{"compound": "HfSe₁.₇₇₈S₀.₂₂₂", "space_group": "P3̄m1", "system": "substitutionally disordered alloy", "method": "HSE06", "bandgap calculated with spin–orbit coupling (SOC) [eV]": 1.06, "calculated minimum direct band gap over the sampled k-points [eV]": 2.29, "calculated band gap bowing parameter [eV]": 0.14}